r2SCAN meta-GGA gives MgZnO2 (Pmc21) with Ge on 12.5% of the Mg sites (2.6×10²¹ cm⁻³) (ordered alloy, periodic array of neutral dopants, at the undoped r2SCAN lattice) (remark: not checked against measurements; the host is distorted throughout the cell) an average linear lattice strain if the cell were allowed to relax of 0.396 %, a fractional change in lattice parameter a upon cell relaxation of -0.680 %, a lattice strain along b if the cell were freed of -0.250 %, a c-axis strain ε_c for an unconstrained cell of 2.119 %, a lattice strain Δa/a_0 normalised by the number of dopant atoms per unit volume of 1.50 Å3 and a computed band gap change due to dopant-induced lattice strain alone of -0.076 eV. r2SCAN meta-GGA gives one impact of a neutral 50 eV Ar atom on free h-BN monolayer in vacuum (incident along the normal, aimed at a point 0.1 Å from the highest B atom, on a line that passes 0.10 Å from B at the top and 1.38 Å from N at the top, slab at 0 K, at the moment of the greatest force on the projectile) (remark: not checked against measurements; one trajectory, not a mean) a PE vs. resting slab + distant projectile of 21.88 eV. LAK on r²SCAN geometries predicts that an O atom (bonded to 4 Zn at 1.89 to 2.02 Å) in amorphous oxide of In and Zn in the atomic ratio 2:1 (quenched, defect-free, sample ID 3) (remark: such values missed their lab check; a learned potential made the glass) has a C_Q(¹⁷O) of 2.01 MHz. PBEsol on r²SCAN+rVV10 geometries gives a shorted capacitor of wurtzite Al0.67Sc0.33N (0001) between W(110) electrodes (8 cation planes thick, ordered alloy with zigzag chains of the rarer cation, bcc W strained to fit the film, abrupt single-domain model, with 2/3 N added for each outermost cation at its top interface, polarized away from the top interface) (remark: not checked against measurements; an electrode reconstructed; includes any change in the interface's reconstruction) an uncorrected N incorporation energy at the stoichiometric interface, referenced to N₂ at 0 K of -0.64 eV per N added. ωB97M-V//ωB97X-D3(BJ) predicts that the gas-phase insertion AlF3 + GeH2 → Al(GeH2F)F2 (remark: a species has a lower isomer) has a molar reaction enthalpy Δ_rH at T = 298 K of -57.7 kJ/mol, a Gibbs free energy of the products relative to the reactants at 100 °C and 1 bar of -11.7 kJ/mol, a Gibbs free energy of the products relative to the reactants at 200 °C and 1 bar of 1.2 kJ/mol, a Gibbs free energy of the products relative to the reactants at 300 °C and 1 bar of 14.1 kJ/mol and a Gibbs free energy of the products relative to the reactants at 400 °C and 1 bar of 26.9 kJ/mol. rev-vdW-DF2//r²SCAN+rVV10 gives the reaction Hf* + 4 F* + 2 Htfac(g) → Hf vacancy + HfF2(tfac)2(g) + 2 HF(g) (tfac = trifluoroacetylacetonate) at a top Hf atom (originally bonded to 6 F) on HfF4(100) (1.52 nm² cell) (remark: r2SCAN+rVV10 missed its lab check on which materials etch) an overall energy of reaction per atom etched of 2.38 eV. optB86b-vdW on r²SCAN geometries predicts that Mg diffusion via vacancies in IrSi (space group Pnma) (substitutional on the Si site, paired with a Si vacancy, b < a < c setting) (remark: the same calculation in r2SCAN missed its lab check; an upper bound) has an E_a for diffusion at constant c_v of 0.96 eV. DD-RSH-CAM predicts that substitutional Ga on the Pb site in B1 PbSe (remark: this method missed its lab check) has a most positive thermodynamically stable charge state of 1 e and a lower limit of the stable charge states of -1 e. r2SCAN meta-GGA predicts that the near-interfacial P_Si defect with H incorporated in Si₄O₅N₂-on-Si(001) (depth in Si = 7.7 Å, relative to interface 1) (remark: one site in one model; shallow levels aren't counted; its depth differs with its charge) has an equilibrium trap charge state with E_F at E_v of Si of 2 e and a most stable charge state for a Fermi level at the Si conduction-band edge of 0.00 e. r²SCAN with semicore states predicts that an O atom (bonded to 3 Ga at 1.79 to 1.99 Å) (the higher in coupling of 2 such) in a-Ga₂O₃ (quenched, defect-free, sample ID 6) (remark: such values missed their lab check; a learned potential made the glass) has a C_Q(¹⁷O) of 5.72 MHz. HSE06 on r²SCAN+rVV10 geometries predicts that a free-standing (100) film of 7 cation layers cut from tetragonal (P42/nmc) Hf0.5Zr0.5O2 (indexed on a 3.6 × 3.6 × 5.2 Å cell, Hf and Zr in alternate planes, bare) (remark: this method missed its lab check; it may have no barrier to the lower form; only metastable; the k-mesh can miss a band edge) has an ionisation energy I from bulk E_v (mean of top and bottom faces) of 7.80 eV. HSE06 ΔSCF on r²SCAN geometries gives substitutional Te on the O site in monoclinic HfO₂ (space group P2₁/c) (charge +2, on the O site with 3 Hf at 2.04 to 2.14 Å, atom: O with 3 Hf at 2.09 to 2.26 Å and 1 Te at 2.21 Å, 2.2 Å from the defect) (remark: such values missed their lab check) an O 1s XPS chemical shift vs. the equivalent site in the defect-free crystal of 0.69 eV and an O 1s core-level binding energy shift relative to the average over O sites in the perfect crystal of 0.43 eV.